r2SCAN+rVV10 run on In4Te2S (P2_12_12, no. 18) finished: G-modulus = 18 GPa, elastic modulus (E) = 45 GPa
r²SCAN run on Hf7C5Cl4 (P-3m1, no. 164) finished: G-modulus = 39 GPa, elastic modulus (E) = 96 GPa